Calculated properties

- WTaS$_3$Se in Pm: PBE+D3(BJ) near-Fermi-level density of states (DOS, window half-width ≈ 0.4 eV) 0.421 states/eV per atom
- AgCu2Sn in P21/m, Fe substituting for Cu (next to 2 Ag, 6 Cu and 4 Sn), 25% Fe: r²SCAN+rVV10 near-Fermi-level density of states (DOS, window half-width ≈ 0.4 eV) 0.319 states/eV per atom, near-E$_F$ spin polarization -25.99 %, total spin magnetic moment of the cell 2.822 Bohr magnetons, maximum local spin moment 2.762 Bohr magnetons
- CoNiB in Ima2, manganese replacing cobalt (Mn$_{Co}$), 25% Mn substitution: PBEsol near-Fermi-level density of states (DOS, window half-width ≈ 0.4 eV) 0.902 states/eV per atom, near-E$_F$ spin polarization -18.64 %, total spin magnetic moment of the cell 4.275 Bohr magnetons, maximum local spin moment 2.250 Bohr magnetons
- Si$_3$C$_2$Ge in Pmm2, neutral antisite silicon on the germanium sublattice (Si$_{Ge}$), 24-atom host supercell: PBE near-Fermi-level density of states (DOS, window half-width ≈ 0.4 eV) 0.130 states/eV per atom
- Si$_6$Ge$_5$Sn in P3m1, aluminum replacing silicon (Al$_{Si}$) (site 3 of 6), 5.56% Al substitution: r2SCAN near-Fermi-level density of states (DOS, window half-width ≈ 0.4 eV) 0.085 states/eV per atom
- Hf$_2$Zr$_4$CN$_5$ in P3m1, neutral antisite carbon on the nitrogen sublattice (C$_{N}$) (site 2 of 5), 36-atom host supercell: PBE near-Fermi-level density of states (DOS, window half-width ≈ 0.4 eV) 0.273 states/eV per atom
- InBP$_2$ in P3m1, germanium replacing indium (Ge$_{In}$), site fraction 1/9: PBEsol near-Fermi-level density of states (DOS, window half-width ≈ 0.4 eV) 0.201 states/eV per atom
- WSiC$_2$ in P3m1: PBEsol near-Fermi-level density of states (DOS, window half-width ≈ 0.4 eV) 0.386 states/eV per atom
- CoNi$_3$Si$_8$ in Pm$\bar{3}$m, arsenic replacing silicon (As$_{Si}$), 12.5% As substitution: LDA near-Fermi-level density of states (DOS, window half-width ≈ 0.4 eV) 0.271 states/eV per atom
- Zr3TiC4 in Pm-3m, Cl substituting for C (next to 6 Zr), 1 in 16: r²SCAN+rVV10 near-Fermi-level density of states (DOS, window half-width ≈ 0.4 eV) 0.208 states/eV per atom
- MgSc$_4$CdAl$_2$ in R$\bar{3}$m, neutral antisite scandium on the cadmium sublattice (Sc$_{Cd}$), 32-atom host supercell: LDA near-Fermi-level density of states (DOS, window half-width ≈ 0.4 eV) 0.851 states/eV per atom
- Bi$_3$Se$_4$ in R$\bar{3}$m, arsenic replacing bismuth (As$_{Bi}$) (site 1 of 2), site fraction 1/12: r²SCAN+rVV10 near-Fermi-level density of states (DOS, window half-width ≈ 0.4 eV) 0.329 states/eV per atom
- NaZnH$_3$ in Pm$\bar{3}$m, cadmium replacing sodium (Cd$_{Na}$), site fraction 1/8: PBE near-Fermi-level density of states (DOS, window half-width ≈ 0.4 eV) 0.106 states/eV per atom
- NbCo2Ni in P4/mmm: PBEsol near-Fermi-level density of states (DOS, window half-width ≈ 0.4 eV) 0.722 states/eV per atom, maximum local spin moment 0.421 Bohr magnetons, shear modulus (VRH average) 130.7 GPa, Young's modulus (Voigt–Reuss–Hill average) 333.7 GPa, C$_{11}$ 382.8 GPa, C$_{12}$ 170.5 GPa
- WMoTe4 in P21/m, P substituting for Te (site 4 of 4), 3.12% P: optB88-vdW near-Fermi-level density of states (DOS, window half-width ≈ 0.4 eV) 0.330 states/eV per atom
- Hf$_2$Si in I4/mcm: RPBE near-Fermi-level density of states (DOS, window half-width ≈ 0.4 eV) 0.433 states/eV per atom
- Ba$_2$ZrNbO$_6$ in P4/mmm: PW91 near-Fermi-level density of states (DOS, window half-width ≈ 0.4 eV) 0.196 states/eV per atom
- ZnGeS₃, 2D sheet: LDA near-Fermi-level density of states (DOS, window half-width ≈ 0.4 eV) 0.257 states/eV per atom
- A15 Nb$_3$Al in Pm$\bar{3}$n, neutral niobium monovacancy (V$_{Nb}$), 32-atom host supercell: optB88-vdW near-Fermi-level density of states (DOS, window half-width ≈ 0.4 eV) 1.146 states/eV per atom
- B2 MgAu in Pm$\bar{3}$m: WC near-Fermi-level density of states (DOS, window half-width ≈ 0.4 eV) 0.277 states/eV per atom
- TiTaNbC$_3$ in P3m1, molybdenum replacing tantalum (Mo$_{Ta}$), site fraction 1/4: LDA near-Fermi-level density of states (DOS, window half-width ≈ 0.4 eV) 0.343 states/eV per atom
- TaW$_2$CN$_2$ in Cm: PBE near-Fermi-level density of states (DOS, window half-width ≈ 0.4 eV) 0.281 states/eV per atom
- La$_2$CuAl$_7$ in P4mm: PBEsol near-Fermi-level density of states (DOS, window half-width ≈ 0.4 eV) 0.395 states/eV per atom
- CaCuP in P63/mmc: r2SCAN (remark: doubtful: the average over energy may be far from the value at the Fermi level itself, and can even change the other way) near-Fermi-level density of states (DOS, window half-width ≈ 0.4 eV) 0.163 states/eV per atom
- HfNb$_2$TiSi$_4$ in R3m, neutral silicon monovacancy (V$_{Si}$) (next to 3 Hf and 3 Ti), 32-atom host supercell: PBEsol near-Fermi-level density of states (DOS, window half-width ≈ 0.4 eV) 0.582 states/eV per atom
- WVS₂Te₂ in P6̄m2, No. 187: LDA near-Fermi-level density of states (DOS, window half-width ≈ 0.4 eV) 0.481 states/eV per atom, near-E$_F$ spin polarization -15.06 %, maximum local spin moment 0.529 Bohr magnetons
- WHfS$_2$Se$_2$ in P3m1, neutral selenium monovacancy (V$_{Se}$) (next to 3 Hf), 24-atom host supercell: LAK near-Fermi-level density of states (DOS, window half-width ≈ 0.4 eV) 0.223 states/eV per atom
- TiTaSi$_4$ in C2, scandium replacing titanium (Sc$_{Ti}$), site fraction 1/5: LDA near-Fermi-level density of states (DOS, window half-width ≈ 0.4 eV) 0.388 states/eV per atom
- BeGeAs$_2$ in R3m: LDA near-Fermi-level density of states (DOS, window half-width ≈ 0.4 eV) 0.074 states/eV per atom
- Sn in P63/mmc, neutral Sn interstitial, 32-atom cell: revTPSS near-Fermi-level density of states (DOS, window half-width ≈ 0.4 eV) 0.204 states/eV per atom
- TiNb3Li4 in R-3m, Cu substituting for Li (site 1 of 2), under -1% of biaxial strain in the (111) plane, 1 in 16: LDA near-Fermi-level density of states (DOS, window half-width ≈ 0.4 eV) 0.680 states/eV per atom
- γ-Nb$_4$N$_3$, oxygen replacing nitrogen (O$_{N}$) (site 1 of 2), 16.7% O substitution: PBE near-Fermi-level density of states (DOS, window half-width ≈ 0.4 eV) 0.371 states/eV per atom